First-principles data

Task: estimate the OFR2 result for ordered Hf$_{0.5}$Zr$_{0.5}$C (P3m1).
Answer: electronic DOS in a window of about ±0.4 eV centered on the Fermi energy 0.146 states/eV per atom

Q: What does SCAN+rVV10 give for Ag$_{5}$InSn (P4/mmm)?
A: The electronic DOS in a window of about ±0.4 eV centered on the Fermi energy is 0.363 states/eV per atom.

Q: What does DFT-PBEsol give for Sr$_{2}$Pt$_{3}$Sn (R$\bar{3}$m)?
A: The electronic DOS in a window of about ±0.4 eV centered on the Fermi energy is 0.455 states/eV per atom.

Q: What does DFT-HSE06 give for a cadmium-for-zinc substitution (5-fold site) in La$_{2}$Zn$_{3}$AlGe$_{4}$ (P$\bar{4}$m2) (16.7% Cd-doped) (remark: doubtful)?
A: The electronic DOS in a window of about ±0.4 eV centered on the Fermi energy is 0.347 states/eV per atom.